Simulation summary

Calculations on Ni₂TlGaO₅ (Cmcm, #63) with PBE+U yield a volume of 12.6 Å³/atom.
Calculations on Li₂ClF (P4/mmm, #123) with DFT (PBE) yield a volume of 13.2 Å³/atom.